Computed values

Formula & Symmetry & Case & Functional & Remark & Result & observed \\
\hline
BiSbSe2I2 & Pmn21 & - & PET-OMat-S+D3(BJ) (machine-learned potential) & - & shear modulus (Hill average) 10.51 GPa; Young's modulus (Hill average) 27.10 GPa; Poisson's ratio (Hill average) 0.289 & - \\
omega-Ti & - & +1% uniaxial deformation along [11$\bar{2}$0], cell otherwise fixed & GFN1-xTB (tight binding) & - & lowest optical phonon at the zone centre (negative if imaginary) -37.64 cm⁻¹ & - \\
rock-salt InSb & #225 & - & DFT (PBEsol) & - & density 7.136 g/cm³; mean distance to the nearest neighbour 3.019 Å; lattice constant a 6.039 Å; mean distance from the In site to its 6 nearest neighbours 3.019 Å & InSb (cubic, F-43m): density 5.78 g/cm³ \\
Au$_{3}$Cu$_{4}$ & #44 & - & EAM (force field) & doubtful: it relaxed to a cell whose proportions differ from the given one's by over 8% & lowest optical phonon at the zone centre (negative if imaginary) 38.34 cm⁻¹ & - \\
CoNi$_{4}$Si$_{10}$ & #139 & -3% uniaxial deformation along [100], cell otherwise fixed & DFT-LDA & doubtful & density of states within about 0.4 eV of the Fermi level 0.227 states/eV per atom & - \\
AlCu & #187 & ε_[1$\bar{1}$00] = +2%, uniaxial & DFT-LDA & - & density of states within about 0.2 eV of the Fermi level 0.231 states/eV per atom; mean Fermi velocity 8.340 10⁵ m/s; energy relative to the unstrained cell 1.702 meV/atom & - \\
PbSi$_{3}$CGe$_{3}$ & #25 & - & PET-OMAD-S (machine-learned potential) & - & bulk modulus 78 GPa & - \\
K2TeBrF6 & Fm-3m & at 4 GPa & MACE-MPA-0 (machine-learned potential) & - & volume 20 Å³ per atom & - \\
SnZnS$_{2}$ & #187 & under 0.5 GPa & rev-vdW-DF2 & - & lattice constant a 3.821 Å; lattice constant c 16.84 Å; density 3.871 g/cm³; mean distance to the nearest neighbour 2.436 Å; shortest distance from S to its first shell of neighbours 2.237 Å; longest distance from S to its first shell of neighbours 2.738 Å & - \\
HfS$_{2}$ & - & two-dimensional structure, uniaxially strained in-plane by +3%, normal to a shortest lattice vector & HSE06 hybrid DFT & - & electron affinity 4.9 eV & - \\
ScGaO$_{3}$ & #155 & lattice fixed to that of ScInO$_{3}$ & TPSS & - & computed band gap 3.0 eV & - \\
Na$_{3}$HF$_{2}$ & #12 & ε_[100] = +1.6%, uniaxial & DFT (PBE) & - & energy relative to the unstrained cell 0.580 meV/atom; uniaxial stress, positive in tension 0.923 GPa & - \\